Computed values

BaLaBiH8 [C2] / DFT-PBEsol / average distance from the H site to its first coordination shell: 2.569 Å